monoclinic HfO2, space group P21/c, with Sn substituted on 6.25% of the cation sublattice, in-plane cell vectors of the polar phase's (111) plane scaled by +2% biaxial strain, own orientation of lowest energy, one special quasi-random Hf30Sn2O64 cell by r2SCAN+rVV10 → V per cation 33.17 Å3, (σ_xx + σ_yy)/2 with z along the plane normal, tensile positive -2.5 GPa
vacancy-compensated Mg-doped Hf0.5Zr0.5O2 in the antipolar Pbca structure, 3.12% Mg on cation sites, 1.56% V_O on O sites, in-plane cell vectors of the polar phase's (001) plane scaled by -1% biaxial strain, own orientation of lowest energy, one special quasi-random Zr16Hf15MgO63 cell by r2SCAN+rVV10 → V per cation 33.00 Å3, (σ_xx + σ_yy)/2 with z along the plane normal, tensile positive -3.2 GPa
Cd-doped wurtzite ZnO with Cd on 8.33% of cation sites, zero pressure, single Zn44Cd4O48 SQS realization, uniform (no nucleation or domain walls) switching through the layered hexagonal structure by r2SCAN+rVV10 → transition-state cell volume normalized per cation site 23.03 Å3, ratio of lattice constants c/a at the transition state 1.302, computed band-gap energy (at the transition state) 1.26 eV
polar orthorhombic (Pca21) Hf0.5Zr0.5O2 with Al on 6.25% of the cation sites and compensating vacancies on 1.56% of the O sites, in-plane cell vectors of the polar phase's (111) plane scaled by +1% biaxial strain, own orientation of lowest energy, one special quasi-random Hf15Zr15Al2O63 cell by r2SCAN+rVV10 → V per cation 33.53 Å3, (σ_xx + σ_yy)/2 with z along the plane normal, tensile positive 2.7 GPa
polar orthorhombic (Pca21) HfO2 with Al on 6.25% of the cation sites and compensating vacancies on 1.56% of the O sites, in-plane cell vectors of the polar phase's (001) plane scaled by 0% biaxial strain, own orientation of lowest energy, one special quasi-random Hf30Al2O63 cell by r2SCAN+rVV10 → V per cation 32.85 Å3, (σ_xx + σ_yy)/2 with z along the plane normal, tensile positive 0.0 GPa
Ga-doped wurtzite Al0.75Sc0.25N with Ga on 16.7% of cation sites, ε = +2% (biaxial), (0001) film, Al28Sc12Ga8N48 SQS supercell, collective wurtzite-to-wurtzite inversion via the layered-hexagonal geometry by r2SCAN+rVV10 → transition-state cell volume normalized per cation site 20.92 Å3, ratio of lattice constants c/a at the transition state 1.354, computed band-gap energy (at the transition state) 2.20 eV
t-phase ZrO2 (space group P42/nmc) with 12.5 cation% Sc and 12.5 cation% Ta, cell and ions relaxed to zero stress, single Zr24Sc4Ta4O64 SQS cell by r2SCAN+rVV10 → V per cation 33.34 Å3
polar orthorhombic (Pca21) HfO2 with In on 12.5% of the cation sites and Nb on 12.5% of the cation sites, stress-free, one quasi-random Hf24In4Nb4O64 cell by r2SCAN+rVV10 → V per cation 33.10 Å3, average polar anion displacement relative to the fluorite structure 0.283 Å